Calculated properties

crystal	space group	system	method	remark	result
wurtzite GaN	P63mc	Cd on Ga's site, net spin 1 μB at charge 0 and 0 μB at charge -1	hybrid DFT (HSE06)	from an extrapolated curve; such values missed their lab check	relaxation energy (charge 0, from the geometry of charge -1) 0.32 eV; Huang Rhys factor (charge 0, from the geometry of charge -1) 7.2
gas-phase dissociation CuCp(CNMe) → CuCp + CNMe	-	CNMe: methyl isocyanide	PBE0-D3(BJ)//ωB97X-D3(BJ)	not checked against measurements	bond dissociation energy at 0 K 2.27 eV
Cl atom transfer from adsorbed MoCl2 to the Si-terminated Mo3Si(110) surface, leaving MoCl*	-	-	harmonic transition-state theory on RPBE//rev-vdW-DF2	-	log10 of the forward rate constant in s⁻¹ (200 °C) 11.7; log10 of the forward rate constant in s⁻¹ (300 °C) 11.9; log10 of the forward rate constant in s⁻¹ (400 °C) 12.1; log10 of the backward rate constant in s⁻¹ (300 °C, per site at unit coverages) 10.8
clean GaAs(001) with the β2(2×4) reconstruction	-	reaction PH2C(CH3)3(g) → PHC(CH3)3* + H* (dissociative adsorption; PHC(CH3)3 goes to the Ga atom and H to the As atom) at a threefold atom at the trench's edge and the dimer atom that it bears (bare Ga and bare As), surface supercell of 2.55 nm²	r2SCAN+rVV10	not checked against measurements	adsorption energy before reaction (negative if bound) -1.38 eV; reaction energy (from the separated reactants to the product) -0.70 eV
the reaction Al(CH3CH(CH2)CH3)F2* → AlF2* + CH3CH(CH2)CH3* on Al-terminated γ-TiAl(110)	-	-	rev-vdW-DF2	this method puts whole depositions too far uphill	reaction energy (each species adsorbed separately) 0.58 eV
second transition state in the aqueous oxidation of the Si-H bond of Si(OSiH3)(SiH3)(OH)-H (a cluster model of silicon with oxygen) by HO2⁻	-	3 further explicit waters, etchant at 1 mol/L, multistep oxidation; at this point: H-O forms, Si-H breaks and O-O breaks	ωB97M-V/SMD//B3LYP-D4	probably too high, as this functional overestimates saddles with a long O-O bond	Si-H Wiberg bond order (bond to the leaving group) 0.52; intrinsic atomic orbital charge on the central Si 1.32 e; intrinsic atomic orbital charge on the leaving H -0.18 e
splitting of Al(C2H5)Cl2* into AlCl2* + C2H5* on the mixed aluminum/nickel-terminated NiAl(110) surface	-	-	RPBE//rev-vdW-DF2	this method puts whole depositions too far uphill	reaction energy (each species adsorbed separately) 0.42 eV
bilayer of a-Al2O3 on top of a-In3GaZn2O8	-	Al atom (bonded to 4 O at 1.77 to 2.04 Å and 1 N at 2.00 Å; bonded to the added N; 0.3 Å into the amorphous In3GaZn2O8 from the interface) at an O vacancy with added NH (charge 0; 1.1 Å into the amorphous In3GaZn2O8 from the interface) in a stack	r2SCAN ΔSCF on HSE06 geometries	atoms' shifts narrowly missed their lab check; one small model of the interface; the frozen core made Al's shifts 12% off in test molecules	core-level Al 2p binding-energy shift (relative to the same atom without the defect) -0.19 eV
rock salt AlN with Zn on 25% of the cation sites and Hf on 25% of the cation sites	-	stress-free, one quasi-random Al24Zn12Hf12N48 cell	HSE06 on r2SCAN+rVV10 geometries	not checked against measurements	highest filled level relative to the wurtzite phase's (aligned at the anions) -0.08 eV; lowest empty level relative to the wurtzite phase's (aligned at the anions) -0.28 eV
one Ga atom on free-standing graphene with a divacancy	-	-	RPBE on r2SCAN+rVV10 geometries	not checked against measurements; a trap on the path costs more to leave; leaving the opening costs more	barrier to pass through the sheet from where it lands 0.64 eV
gas-phase dissociative ionization e⁻ + AlMe(OAc) → Al(OAc) + CH3⁺ + 2 e⁻	-	-	B2GP-PLYP-D3(BJ)//ωB97X-D3(BJ)	not checked against measurements	thermochemical threshold energy at 0 K 11.62 eV
SrAu2Sn2	No. 129	r2SCAN-relaxed structure	r2SCAN + Boltzmann transport with a constant mean free path	not checked against measurements	transverse orbital magnetoresistance Δρ/ρ (averaged over three axes, with field times mean free path at 100 T nm) 3.1 %; transverse orbital magnetoresistance Δρ/ρ (averaged over three axes, with field times mean free path at 1000 T nm) 65 %; longitudinal orbital magnetoresistance Δρ/ρ (averaged over three axes, with field times mean free path at 100 T nm) 1.3 %; longitudinal orbital magnetoresistance Δρ/ρ (averaged over three axes, with field times mean free path at 1000 T nm) 19 %
amorphous InGaZnO4 quenched at 270 K/ps	-	O atom (bonded to 1 In, 1 Ga and 1 Zn; 2.75 Å from the defect) at interstitial H (charge -1; as H on metal; nearest metals Ga at 1.6 Å, Ga at 2.2 Å, In at 2.2 Å, Ga at 2.8 Å and Zn at 3.0 Å)	HSE06 on r2SCAN geometries	such values missed their lab check; a learned potential made the glass; usually not the lowest form at this charge; the sign means little, as η is near 1	quadrupole coupling C_Q of ¹⁷O 4.98 MHz
Rh	No. 225	Si randomly substituted for Rh, concentration of 12.0 per 100 host sites	DFT (PBEsol)	-	density 11.7 g/cm³; volume change from the perfect crystal with as many sites (uncertain by 0.5 points or more) -1.0 %
I atom elimination from CFBrI upon gas-phase electron capture to leave the CFBr⁻ anion	-	-	CCSD(T)//ωB97X-D3(BJ)	not checked against measurements	thermochemical threshold energy at 0 K -0.05 eV
C11b MoSi2 (112)[1-10] symmetric tilt GB with Mn on Mo sites	-	solute coverage 1.22 atoms/nm²	LDA + Landauer transport	the same calculation in r2SCAN missed its lab check on pure metals' clean boundaries; the functionals differ widely on the added resistance; what a magnetic solute adds depends strongly on the functional; the functionals differ on the solute's moment; may not be converged; sensitive to the cell, as the crystal has few channels; its magnetic state is unsure	specific resistance of one spin channel alone (spin up) 29.6 fΩ m²; specific resistance of one spin channel alone (spin down) 29.6 fΩ m²
O vacancy in amorphous In–Ga–Zn–O with a cation ratio In:Ga:Zn of 2:1:2	-	EF = E_CBM, μ = ½E(O2)	HISS	a learned potential made the glass; not checked against measurements	standard deviation over samples of the formation energy at the most stable site (charge +2) 0.08 eV; standard deviation over samples of the formation energy at the most stable site (charge 0) 0.25 eV
4H-SiC	-	P(Si), 4H, Si(k) site, q = +1	DFT (r2SCAN)	-	on-site force constant of P (softest direction) 30.3 eV/Å²; on-site force constant of P (intermediate direction) 30.8 eV/Å²; on-site force constant of P (stiffest direction) 30.8 eV/Å²
freestanding polar orthorhombic (Pmn2_1) HfO2 (101) slab with 6 cation layers	-	indexed on a 3.4 × 5.1 × 3.8 Å cell, with 1 × (OH⁻ added on the positive face and H⁺ added on the negative face) per 26 Å² cell, faces named by its polarization as cut	LDA on r2SCAN+rVV10 geometries	not checked against measurements; the film left that phase as it relaxed, and what it became depends on the search; sensitive to the arrangement of H	vacuum level at the polarization's positive face minus that at its negative face 0.40 eV
dissociation of adsorbed Si2H6 into 2 adsorbed SiH3 on Mo(110) with 2.9 preadsorbed (CH3)3CN per nm²	-	A = 1.75 nm²	RPBE//rev-vdW-DF2	an adsorbed state may be short-lived; the path may rise further; only an estimate, as no saddle converged	reverse activation barrier from the separately adsorbed products 3.29 eV
zinc-blende InP	F-43m	Ge on P's site, charge -1, no free-carrier scattering, 1e20 defects/cm³	r2SCAN + T-matrix and Boltzmann transport	this method missed its lab check on dopants that give free carriers; the defect's scattering is probably a little low	lattice thermal conductivity at 200 K 52.8 W/(m K); lattice thermal conductivity at 400 K 27.5 W/(m K); lattice thermal conductivity at 600 K 17.9 W/(m K)
GeSi3	No. 115	Pt(Si), chemically ordered alloy, 1c position with a first shell of 4 Si at a mean radius of 2.36 Å	DD-RSH-CAM	unreliable, as a larger cell changes the relaxation energy greatly; this method missed its lab check on levels	relaxation energy (electron capture at charge +1) 0.19 eV; mean phonon energy (electron capture at charge +1) 29 meV
aqueous [ReO3Cl(OH)(H2O)]⁻ ion	-	distorted octahedral structure, 2S + 1 = 1	ωB97M-V/SMD//B3LYP-D4 with no outer waters	-	Wiberg bond order from Re to Cl 0.35; lowest Wiberg bond order from Re to oxo 1.46; highest Wiberg bond order from Re to oxo 1.55; Wiberg bond order from Re to hydroxide 0.62; Wiberg bond order from Re to water 0.16
amorphous oxide with a metal composition of In:Ga:Zn = 1:3:6	-	Zn atom (bonded to 4 O; 3.69 Å from the defect) at interstitial H (charge -1; as a hydroxyl; nearest metals Zn at 2.4 Å, Zn at 2.5 Å, Ga at 2.8 Å, Ga at 2.9 Å and Zn at 2.9 Å)	LAK on r2SCAN geometries	such values missed their lab check; a learned potential made the glass; it may ionize in a larger cell; metals trap two of the electrons, and in HSE06 such forms are almost never as stable as charge +1; the sign means little, as η is near 1	quadrupole coupling C_Q of ⁶⁷Zn 17.3 MHz